Computed values

According to GGA-PBEsol, the band of the O-H stretch of hydrogen-bonded OH bonded to Si (the higher in wavenumber of 2 such; one mode per cell) at the reacting site after the step O-H* + SiMe3(NMe2) → O-SiMe3* + HNMe2 on hydroxylated α-quartz SiO2(0001) with 9.7 geminal Si–OH per nm² (1.4 nm² cell) (remark: not checked against measurements; the product may have lower forms) has an infrared intensity (per cell, field normal to the surface) of 0.0 km/mol.

According to rev-vdW-DF2, the band of the C-C stretch of CH bonded to two C and Hf (mixed with the bend of CH bonded to two C and Hf; C-C stretch of CH3 bonded to C; the highest in wavenumber of 3 such; 2 modes per cell) at the reacting site after the step Si-H* + Hf(MeCp)2Me(OMe) → Si-Hf(MeCp)2(OMe)* + CH4 on Si(100)-(2×1), with one H on each dimer atom (1.2 nm² cell) (remark: not checked against measurements; the product may have lower forms) has an infrared intensity (per cell, field normal to the surface) of 5.4 km/mol.